First-principles data

According to DFT-r2SCAN, an O atom (bonded to 2 Ga and 1 Zn; 2.75 Å from the defect) at interstitial H (charge -1; as H on metal; nearest metals Zn at 1.6 Å, In at 1.8 Å, Ga at 2.5 Å, Zn at 3.0 Å and In at 3.2 Å) in amorphous InGaZnO4 (cooled at 270 K/ps) (remark: not checked against measurements; a learned potential made the glass; usually not the lowest form at this charge; without the cell's charged background, about 0.2 eV higher per unit of positive charge; with the core hole its sign may differ) has an initial-state O 1s core-level binding energy shift relative to the O average in the defect-free film of 0.14 eV and an O 1s binding energy shift in the initial-state approximation, relative to the same atom without the defect of -0.26 eV.